Compound  Functional  Result
Ag(100)|NiO|NiO|NiO at +1.2% strain  PBE+U  work function 3.64 eV; ordering energy 68.8 meV; film's stress 1.15 N/m; work of separation 0.496 J/m²
Ag(100)|MgO|NiO at −0.5% strain  Ours   (PBE)  work function 4.32 eV; ordering energy 123 meV; film's stress 1.20 N/m; work of separation 0.395 J/m²
Au(100)/NiO/MgO heterostructure under 0.3% compressive strain  Ours   (r²SCAN)  work function 3.02 eV; ordering energy 117 meV; work of separation 0.767 J/m²
Au(100)|NiO|NiO|NiO at +0.2% strain  PBE+U  work function 4.00 eV; ordering energy 73.1 meV; film's stress -0.966 N/m; work of separation 0.382 J/m²
Pd(100)|MgO|NiO  VASP (PBE+U)  work function 4.12 eV; ordering energy 63.2 meV; film's stress -10.1 N/m; work of separation -0.567 J/m²